Computed values

At the PBEsol level, Ag3VO4 in P-1 (+3% biaxial strain in the (001) plane) (remark: doubtful: it relaxed to a cell whose proportions differ from the given one's by over 8%) shows a hole mass (harmonic mean over directions) of 1.131 m_e, an energy relative to the unstrained cell of 3.499 meV/atom and a mean in-plane stress, positive in tension of 1.498 GPa.
According to PBEsol, Cs2FCl in R-3m (+2.4% biaxial strain in the (0001) plane) has a volume of 33.4 Å³ per atom.
At the PBE+D3(BJ) level, In2NAs in P-4m2 shows a calculated band gap of 0.00 eV.
At the LDA level, BiSbSe3 in R3m (remark: without LO-TO splitting) shows a top optical phonon of 195 cm⁻¹.